Computed values

At the DFT-r2SCAN level, an O atom (bonded to 3 In and 1 Ga; 3.71 Å from the defect) at interstitial H (charge -1; as a hydroxyl; nearest metals In at 2.6 Å, In at 2.6 Å, In at 3.0 Å, In at 3.0 Å and Ga at 3.2 Å) in amorphous In-Ga oxide (In:Ga = 3:1) (remark: such values missed their lab check; a learned potential made the glass; it may ionize in a larger cell; metals trap two of the electrons, and in HSE06 such forms are almost never as stable as charge +1; includes a lasting rearrangement of the glass) shows a ¹⁷O quadrupole coupling constant (C_Q) of 1.45 MHz and an EFG asymmetry parameter η of 0.40. At the LDA + Landauer transport level, the fcc Ir Σ3(112)[1-10] symmetric tilt GB with Mn solute (Ir-site substitution, solute areal density 1.38 nm⁻²) (remark: the same calculation in r2SCAN missed its lab check on pure metals' clean boundaries; what a magnetic solute adds depends strongly on the functional; may not be converged) shows an added area-specific resistance vs. the undoped boundary of 0.042 fΩ m², an area-specific resistance of 0.599 fΩ m², a mean electron reflectivity of 54.7 % and a conductance per area from the Landauer formula of 0.9140 ×10¹⁵ S/m². At the RPBE on rescaled r2SCAN geometries level, a free-standing 1.86 nm thick (111) film of NiSi2 (Fm-3m) (18 atomic layers, both faces Si-terminated and cut 0.78 Å above the next Ni layer, 300 K, current along [10-1]) (remark: not checked against measurements) shows a bulk-normalized conductivity (CRTA, same τ as bulk) of 0.546. According to HSE06-D3(BJ)//r2SCAN+rVV10, the ligand transfer F* + Hacac → acac* + HF, which hands acac to a top Al atom (originally bonded to 5 F) on amorphous-state AlF3 (lateral cell area of 1.39 nm²) (remark: r2SCAN+rVV10 missed its lab check on barriers; a higher saddle may lie on the way; a lower path may exist; one site of one small amorphous model; the barrier may be largely the molecule's release from another site) has a reaction barrier with respect to the adsorbed reactant of 1.55 eV, a saddle-point energy relative to the separated reactants of -0.53 eV and a barrier for the reverse step, starting from the adsorbed products of 0.57 eV. At the PBE0-D3(BJ) on r2SCAN+rVV10 geometries level, the reaction Al-O + HF → Al-F + H-O of one molecule with one Al-O bond in LaAlO3 with an amorphous structure (one typical site, d(Al–O) = 1.77 Å, ∠Al–O–X = 98°, 101° and 139° to this bond, attacked Al coordination 4 O, leaving O coordination 1 Al + 3 La) (remark: a learned potential made the glass; the molecule falls apart with no barrier; the attacked bond doesn't fully break) shows a calculated supercell band gap at Γ in the product state of 6.02 eV. At the r2SCAN+rVV10 level, the reaction Zn-O + NH3 → Zn-NH2 + H-O of one molecule with one Zn-O bond in amorphous InGaZnO4 (at one 1.97 Å bond picked as typical, with the attacked Zn bonded to 5 O, and the leaving O to 1 Ga, 1 Zn and 1 In at angles of 99° and 126° to the bond, with the molecule beside it, before it reacts) (remark: a learned potential made the glass; other bonds change too) shows a Bader effective charge of the Zn being attacked of 1.30 e, an AIM charge on the departing oxygen atom of -1.28 e, a Bader charge q of the N from the incoming molecule of -1.45 e and a partial charge (Bader) on the transferred H of 0.51 e. According to DFT-HSE06, a substitutional Cd impurity in cubic carbon (Fd-3m) (charge 0, spin 1, about C3v symmetry, nucleus: C with 4 C at 1.51 to 1.55 Å, 2.28 Å from the atom with the most spin, mean of 3 alike) has a ¹³C hyperfine tensor eigenvalue with the smallest absolute value of 10.5 MHz, an A(¹³C) principal value (second largest in magnitude) of 10.7 MHz, an A(¹³C) principal value (largest in magnitude) of 16.4 MHz and a core-polarization contribution to the ¹³C isotropic hyperfine coupling constant of -1.71 MHz. According to LAK + Landauer transport, Mo at the Σ11 (113)[1-10] symmetric tilt grain boundary in fcc Rh (Rh-site substitution, solute areal density 8.35 nm⁻²) (remark: the same calculation in r2SCAN missed its lab check on pure metals' clean boundaries; the solute hardly binds there; the solute's site lies off the boundary plane; may not be converged) has an added area-specific resistance vs. the undoped boundary of 0.313 fΩ m², an area-specific resistance of 0.499 fΩ m², a mean electron reflectivity of 54.3 % and a conductance per area from the Landauer formula of 1.089 ×10¹⁵ S/m².